We ran rev-vdW-DF2 on a (010) slab of TaNb2N3 (Amm2) (8.9 Å thick film) and found that its near-Fermi-level density of states (DOS, window half-width ≈ 0.2 eV) is 0.535 states/eV per atom.